formula, symmetry, system, functional, remark, "ideally brittle (Griffith) mode I toughness, minimised over crack front orientation [MPa m^0.5]", maximum Griffith mode-I fracture toughness over crack-front directions [MPa m^0.5]
Ni3Si, "Pm-3m, #221", "cleavage along the (111) plane, L1₂-ordered", DFT (r2SCAN), this method missed its lab check; r2SCAN probably overstates the clean faces' magnetism; leaves out plastic flow and lattice trapping, 1.22, 1.23